DFT results

F₂O₆P₂Sn (space group P-3, trigonal), freestanding sheet, 2 layers; LDA; energy of cleavage 0.30 J/m²
Si₆V₂W(001) surface (space group C222, orthorhombic), 12.7 Å film; r²SCAN; workfunction 4.10 eV
InPS2Se2 (space group C2), (100) surface, 8.8 Å film; PBEsol; surface energy per unit area 0.30 J/m²
CaMnSb2 (space group P4/nmm), neutral Sb vacancy (8-fold site), 32-atom cell, from the pure elements; PBEsol (remark: not the ground state; doubtful: it relaxed to a cell whose proportions differ from the given one's by over 8%); formation enthalpy 1.03 eV
AgAsRb₂S₄ (space group P-1, triclinic), neutral V_Ag, 32-atom cell, from the pure elements; r2SCAN-L (remark: doubtful: it includes the strain energy of another functional's geometry); formation enthalpy 1.20 eV
AlGa₂P₃(010) surface (space group Cc, monoclinic), 11.6 Å film; PBEsol; surface energy per unit area 0.97 J/m²
FTi (space group R-3m, rhombohedral), freestanding sheet, 4 layers; HSE06+D3(BJ); workfunction 3.79 eV
HfPtSi (space group Pnma); vdW-DF3-opt1; E_form -1.11 eV per atom
Ag₂CuMg (space group I4/mmm, tetragonal); PET-MAD-S 1.6 (machine-learned potential); lowest optical phonon frequency at Γ (imaginary shown as negative) 86.80 cm^-1
HfN₂Sc (space group R-3m, rhombohedral), neutral V_Hf, 28-atom cell; OFR2; D(E) averaged from about 0.4 eV below to about 0.4 eV above EF 0.160 states/eV per atom
CaC2-type BaO₂, Zr_Ba, 1 in 16; PET-OMat-S (machine-learned potential) (remark: doubtful: the cells may differ in a second way, such as a distortion that only some of them made, so their differences needn't come from the stated change); substitution energy -2.24 eV
Cs2Sr4BiSbO10 (space group C2/m); vdW-DF3-opt1; cell volume per atom 16.9 Å³ per atom